DFT results

Calculations on the initial uptake of Mo(C6H6)2 after the inhibitor acetic acid (100 Pa; a full layer wherever it stays) on bare molybdenum(110) versus amorphous SiO2, OH coverage 4.1 nm⁻² (precursor pressure of 10 Pa) with transition-state theory on optB88-vdW//r2SCAN+rVV10 (no better than guessing on published processes) (remark: r2SCAN+rVV10 missed its lab check on sticking probabilities; first steps on ideal surfaces, not a film's selectivity; one patch of a glass that a learned potential made; the limits are for a further step that takes 1 s or no time; the slab has a lower form; this approach missed its lab check on selectivity; uptake on SiO2 is rough) yield a lower bound on log10 of the ratio of uptake rates, Mo(110) to SiO2, at 150 °C of -0.6 and an upper limit of log10 of the uptake rate on Mo(110) over that on SiO2 at 150 °C of 16.3.